First-principles data

r2SCANh predicts that KAgS in Cmcm has a V/N of 26.7 Å^3/atom.